First-principles data

crystal, symmetry, system, method, remark, out-of-plane strain ε⊥ for the (0001) orientation [%]
TiSe2, "P63mc, no. 186", (0001) plane strained biaxially by -3%, r²SCAN+D3(BJ), -, 1.685
La5Y3Sb8, "R-3m, no. 166", (0001) plane strained biaxially by +2.25%, r²SCAN, -, -2.058
LaCuO3, R-3c, -0.5% biaxial strain in the (0001) plane, r²SCAN, -, 0.431
Sb3Ga3N5As, "P3m1, no. 156", (0001) plane strained biaxially by +1%, r²SCAN+D3(BJ), -, -0.616
Be3Zn3S4Te2, "P3m1, no. 156", (0001) plane strained biaxially by +0.75%, HSE06, -, -0.333
CdZn4S2Se3, "R3m, no. 160", (0001) plane strained biaxially by +1.2%, HSE06, -, -0.809
ScTe, "P63/mmc, no. 194", (0001) plane strained biaxially by +2%, r²SCAN, -, -2.006
MgNi2Te3, "P6322, no. 182", (0001) plane strained biaxially by -1.6%, r²SCAN, -, 2.210
Mo2SSe2Te, "P3m1, no. 156", (0001) plane strained biaxially by +2%, r²SCAN+rVV10, -, -0.934
CuAgIrBr6, "R3, no. 146", (0001) plane strained biaxially by +2.4%, r²SCAN+D3(BJ), -, -2.297
GaBN2, "P3m1, no. 156", (0001) plane strained biaxially by -2%, PBEsol, -, 0.635
alpha-Li3N, -, (0001) plane strained biaxially by -1%, r²SCAN, -, 0.088
LiAgC2, "P-6m2, no. 187", (0001) plane strained biaxially by +1.5%, HSE06, -, -0.018
SiGe3, P3m1, +1.5% biaxial strain in the (0001) plane, r²SCAN, -, -0.376
YZnAl, "P63/mmc, no. 194", (0001) plane strained biaxially by -1.2%, r²SCAN, -, 1.162
MgCd3S2Se2, "R3m, no. 160", (0001) plane strained biaxially by +2%, HSE06, -, -1.592
In4Te2SeS, "R3m, no. 160", (0001) plane strained biaxially by +0.75%, HSE06+D3, -, -0.678
Zr3PtS6Se2, "P3m1, no. 156", (0001) plane strained biaxially by -3%, HSE06+D3, -, 1.771
Bi8Te3, R-3m, -1% biaxial strain in the (0001) plane, r²SCAN, -, 1.536
Cd3Hg2ZnTe6, P3m1, +1.6% biaxial strain in the (0001) plane, HSE06, -, -1.071
TaNiGa, "P-62m, no. 189", (0001) plane strained biaxially by -1%, r²SCAN, -, 1.262
Sn2PtS3Se3, "P3m1, no. 156", (0001) plane strained biaxially by -0.8%, HSE06+D3, -, 0.899
Ga3AlBSb5, R3m, +2% biaxial strain in the (0001) plane, r²SCAN, -, -0.852
Zr3Se5Te, R3, -4.5% biaxial strain in the (0001) plane, r²SCAN+D3(BJ), -, 1.922
Hf3Zr3CoBi2, P-62m, +1% biaxial strain in the (0001) plane, r²SCAN, -, -0.848
Mn3Cr5Fe3Si5, "R3m, no. 160", (0001) plane strained biaxially by +3%, r²SCAN, doubtful, -1.133
Cs2ReF6, "P-3m1, no. 164", (0001) plane strained biaxially by +0.75%, r²SCAN, -, -0.782
TiPt2S3Se3, "P3m1, no. 156", (0001) plane strained biaxially by -0.8%, HSE06+D3, -, 1.035
Co4CuAl5, "R-3m, no. 166", (0001) plane strained biaxially by +1%, r²SCAN, -, -0.453
In3Al3P2As4, "P3m1, no. 156", (0001) plane strained biaxially by -1.5%, HSE06, -, 0.807
InGeP, "P3m1, no. 156", (0001) plane strained biaxially by -0.75%, HSE06, -, 0.374
In5AsAlP7, "R3m, no. 160", (0001) plane strained biaxially by -3%, r²SCAN, -, 1.776